Calculated properties

Task: estimate the HSE06 on r²SCAN geometries result for an O atom (neighbours Ga at 1.83 Å (which has 4 O), Ga at 1.86 Å (3 O), In at 2.22 Å (6 O); 3.11 Å from the defect) at an O vacancy (charge +1; the missing O was bonded to 2 In and 1 Ga; nearest metals In at 2.4 Å, In at 2.5 Å, Ga at 3.1 Å, Ga at 3.1 Å and In at 3.5 Å) in InGaZnO4 (amorphous, low density, 5.24 g/cm³) (remark: a learned potential made the glass; this form is never the stable one in HSE06).
Answer: s-projected atomic spin population (PAW sphere) 0.007 electrons and on-site p spin magnetisation within the PAW radius 0.055 electrons